1. BiFeO3 in R3c: GGA-PBEsol (remark: not the ground state) net magnetic moment μ 0.64 μ_B/atom; vs measured: BiFeO3 (perovskite): saturation moment per atom 0.01 μB (in a saturating field, 5 K, weak ferromagnetism of canted antiferromagnet, epitaxial film, SQUID magnetometry)
2. In$_2$AlP$_3$ in Cc, No. 9: PET-OMat-S (machine-learned potential) formation energy -0.36 eV per atom
3. chalcopyrite CuGaTe$_2$, (001) in-plane biaxial strain of +1.6%: r2SCAN+D3(BJ)-ATM calculated band gap 0.70 eV; vs measured: unstrained CuGaTe2 (chalcopyrite, I-42d): band gap 1.23 eV
4. SrCaTi$_2$O$_6$ in P4/mmm, No. 123, fixed SrCaHf$_2$O$_6$ cell: rSCAN (remark: doubtful) orientationally averaged effective hole mass (harmonic average) 1.312 m₀
5. Ga$_7$BP$_8$ in Pm, No. 6: GLLB-SC average electron effective mass 0.27 m₀
6. ordered CsCl$_{0.5}$Br$_{0.5}$ in C2/m, No. 12, (001) in-plane biaxial strain of -0.8%: GGA-PBE E$_{strained}$ − E$_{unstrained}$ 0.468 meV atom⁻¹, mean in-plane stress (negative in compression) -0.164 GPa
7. Cd$_2$MnSeTe$_2$ in Imm2, No. 44, (001) in-plane biaxial strain of -1%: GGA-PBEsol mean atomic volume 30.5 Å^3/atom
8. MnAuAl$_4$ in I422, No. 97: GGA-PBE calculated density 6.060 g/cm3, average nearest-neighbor distance ⟨d$_{NN}$⟩ 2.628 Å, lattice constant a 6.164 Å, c 5.190 Å, Au-site bond length averaged over the 10 nearest neighbours 2.634 Å
9. B$_2$NP in C2/m, No. 12: rev-vdW-DF2 lattice constant a 14.40 Å, unit-cell parameter b 2.832 Å, c 5.047 Å, calculated density 2.267 g/cm3, average nearest-neighbor distance ⟨d$_{NN}$⟩ 1.562 Å, interaxial angle β in the conventional cell 108.5 degrees
10. Nb$_4$CN$_3$ in Amm2, No. 38, P-6m2 atomic arrangement: GGA-PBEsol near-Fermi-level density of states (DOS, window half-width ≈ 0.4 eV) 0.339 states/eV per atom
11. trigonal ReSn3S6Se2 in P3m1, trigonal: GGA-PBE near-Fermi-level density of states (DOS, window half-width ≈ 0.4 eV) 0.263 states/eV per atom
12. GeZrO4 in Cmmm: GGA-PBEsol average electron effective mass 0.37 m₀